Simulation summary

[r²SCAN] AsGe2TeTh2 [P4/nmm]: density = 8.72 g/cc, energy above the convex hull of competing phases = 85 meV/atom, E_coh = 5.15 eV per atom, electronic DOS g(E_F) = 0.32 per eV per atom